{"formula": "W(CO)6 adsorbed on hydroxylated β-Ga2O3(010), with 5.8 terminal OH and 5.8 bridging OH per nm²", "case": "coverage 0.73 per nm², intact", "xc": "r²SCAN+rVV10", "shortest hydrogen bond (O-H···O, from the surface's H to the acceptor) [Å]": 2.07, "largest change in W-C bond length on adsorption [Å]": -0.033}
{"formula": "O3 on amorphous Ta2O5 with 4.7 OH/nm²", "case": "non-dissociative adsorption, θ = 0.79 nm⁻²", "xc": "r²SCAN+rVV10", "remark": "the gap nearly closes, so it's sensitive to the cell and method; one small patch, and a learned potential made the glass; the surface is metastable, as it has a lower form", "shortest hydrogen bond (O-H···O, from the surface's H to the acceptor) [Å]": 1.97, "largest change in O-O bond length on adsorption [Å]": 0.006}